With HSE06 ΔSCF on r2SCAN+rVV10 geometries, we obtain for a surface Al atom (bonded to 5 O, and to O of the adsorbate; 0.9 Å below the adsorbate-free surface's top heavy atom) beside intact adsorbed acetylacetone (enol) on bare, unpassivated amorphous Al2O3 (adsorbate coverage of 0.90 per nm²) (remark: one small patch, and a learned potential made the glass; its calibration, in a metal, may not carry over; at best metastable, as a reacted form is lower) an EB(Al 2p3/2) (adsorbate-free surface E_vac = 0, calibrated to one experimental line) of 80.20 eV.

Calculations on a surface Al atom (bonded to 3 N, and to C and Zn of the adsorbate; 1.7 Å below the adsorbate-free surface's top heavy atom; one of 2 alike) beside intact adsorbed ZnEt2 on AlN(0001) with 75% F coverage relative to the top-layer Al sites (adsorbate coverage of 1.00 per nm²) with PBEsol ΔSCF on r2SCAN+rVV10 geometries (remark: its lab check passed, but had no case like this; the slab has an unscreened polarization field; the slab's own field lowers the top's lines by roughly 0.55 eV against the substrate's; its calibration, in a metal, may not carry over; at best metastable, as a reacted form is lower; a bond of the surface opens) yield an EB(Al 2p3/2) (adsorbate-free surface E_vac = 0, calibrated to one experimental line) of 80.02 eV.